DFT results

MACE-MPA-0 (machine-learned potential) predicts that the (110) surface of CrMn2Si [P4/mmm] (3.9 Å film) has a surface energy of 1.96 J/m².
PET-OMat-S (machine-learned potential) gives Ga2PdIrSr [P4/nmm] a lowest optical phonon at the zone centre (negative if imaginary) of 45.98 cm⁻¹.
rev-vdW-DF2 predicts that a thin (100)-oriented layer of Rh5Nb (with a thickness of about 8 Å) has a work function of 4.81 eV.
r²SCAN+rVV10 predicts that CuAsSe2 [Pnma] has a calculated smallest direct gap of 0.363 eV.
DFT-PBEsol predicts that Ru substituting for Re in ReSTe [I-4m2] (1 in 8) (remark: doubtful: the cell isn't fully relaxed) has a calculated gap between filled and empty levels of 0.000 eV.
PET-MAD-S 1.6 (machine-learned potential) gives Ga7AlCa2 [C222] a volume of 19.9 Å³ per atom.
vdW-DF-cx gives a CdPb2STe2(11-20) slab [P-3m1] (film thickness 13.0 Å) (remark: doubtful: it includes the strain energy of another functional's geometry) a surface energy of 0.55 J/m².
DFT-r2SCAN predicts that a Pt3Rh(100) slab [I4/mmm] (film thickness 9.7 Å) has a surface energy of 2.20 J/m².
DFT-PBEsol predicts that the (11-20) surface of HgGeS [P3m1] (7.1 Å film) has an electron affinity of 4.18 eV.
HISS predicts that Mn3Al9Ga [C2/m] (middle pair) (remark: doubtful: it includes the strain energy of another functional's geometry) has an interaction energy of the pair (negative for attraction) of 0.003 eV.
optB86b-vdW predicts that La substituting for Sr in BaSrS2O8 [P-3m1] (25% La) has a net spin moment of the cell of 0.989 μB and a largest spin moment on one atom of 0.294 μB.
BEEF-vdW gives Hf on the Ti site (Hf(Ti)) (site 2 of 2) in VTi3C3 [Cmcm] (sublattice concentration 1/12) a density of states within about 0.4 eV of the Fermi level of 0.452 states/eV per atom.
optB86b-vdW predicts that Cd3PbSe2S2 [Cm] (remark: doubtful: it includes the strain energy of another functional's geometry) has an energy of mixing from PbCd3S4 and PbCd3Se4 in the Cm structure of -8.158 meV/atom.
PBEsol+DMFT gives CdIrRhAl [F-43m] a largest lasting moment of a d shell in the paramagnet of 0.039 μB, a largest instantaneous moment of a d shell of 1.116 μB and a mass enhancement of the quasiparticles of 1.060.
HSE12s gives S on the Cl site (S(Cl)) in a sheet of HfLi2Cl6 (sublattice concentration 1/24) an ionization energy of 7.94 eV.
HISS gives a two-dimensional structure of Bi2Sb2Ga2Te9 [C2/m] (2-layer) (remark: doubtful: this k-mesh is coarse for a metal) an electron affinity of 4.68 eV.
DFT-r2SCAN predicts that a neutral Ta vacancy (14-fold site) in Ta7Ir [Pm-3] (32-atom cell) has a density of states within about 0.4 eV of the Fermi level of 0.818 states/eV per atom.
r²SCAN+rVV10 predicts that a two-dimensional structure of Sn3Se4 [R-3m] (2-layer) has a work function of 5.18 eV.
HSE06+D3(BJ) gives TeAsI [C2/m] a calculated widest gap near the Fermi level of 0.966 eV and a calculated gap between filled and empty levels of 0.966 eV.
PET-MAD-S 1.6 (machine-learned potential) gives Sc6Ga2N [Fm-3m] a lowest optical phonon at the zone centre (negative if imaginary) of 31.41 cm⁻¹.
PET-OMat-S (machine-learned potential) gives a Cu3Ag2Co(10-10) slab [P-3m1] (film thickness 9.2 Å) a surface energy of 1.02 J/m².
DFT-r2SCAN predicts that a Ni2RhFe(100) slab [I4/mmm] (film thickness 5.3 Å) has a density of states within about 0.2 eV of the Fermi level of 0.959 states/eV per atom, a spin polarisation near the Fermi level of -68.78 % and a largest spin moment on one atom of 3.387 μB.
DFT-r2SCAN predicts that Al8Sc3La [P3m1] has a density of states within about 0.4 eV of the Fermi level of 0.537 states/eV per atom.
DFT-r2SCAN gives a Zn2CaSb2(010) slab [Amm2] (film thickness 12.9 Å) a density of states within about 0.2 eV of the Fermi level of 0.079 states/eV per atom.
PET-OMat-S (machine-learned potential) gives GaIn3NAs3 [Cm] a volume of 24.3 Å³ per atom.
MACE-MPA-0 (machine-learned potential) gives AuCuO2 [P6_3/mmc] an elastic constant C44 of 24.37 GPa, a Poisson's ratio (Hill average) of 0.398, a longitudinal speed of sound in a polycrystal of 4.083 km/s, a transverse speed of sound in a polycrystal of 1.683 km/s and an elastic Debye temperature of 246.2 K.
DFT-HSE06 gives a HgAuS(001) slab [C2/m] (film thickness 19.4 Å) a work function of 4.83 eV.
DFT-PBEsol gives a Hf4ScN4(001) slab [I4/m] (film thickness 6.7 Å) a density of states within about 0.2 eV of the Fermi level of 0.489 states/eV per atom.
r²SCAN+SOC gives Na substituting for Nb in NbAu2 [P6/mmm] (1 in 9) (remark: doubtful: it includes the strain energy of another functional's geometry) a substitution energy of 0.53 eV.
DFT-r2SCAN gives Ni on the Ta site (Ni(Ta)) in fergusonite TaLuO4 [C2/c] (sublattice concentration 1/4) a net spin moment of the cell of 1 μB and a largest spin moment on one atom of 0.268 μB.
DFT-PBEsol gives a RhY2Si2(100) slab [P4/mbm] (film thickness 9.7 Å) a surface energy of 1.68 J/m².
DFT-r2SCAN gives ZrHfSc6 [Pmm2] a mean distance from Hf to its 12 nearest neighbours of 3.236 Å.